First-principles data

Formula; Case; Theory; Remark; ¹¹⁵In NMR quadrupolar coupling parameter C_Q [MHz]
amorphous-phase InGaZnO4; "In atom (bonded to 5 O; 3.30 Å from the defect) at interstitial H (charge -1; as H on metal; nearest metals In at 1.8 Å, In at 2.0 Å, Ga at 3.0 Å, Ga at 3.0 Å and In at 3.1 Å)"; LAK on r2SCAN geometries; "such values missed their lab check, which had only other elements; a learned potential made the glass; usually not the lowest form at this charge; includes a lasting rearrangement of the glass"; -245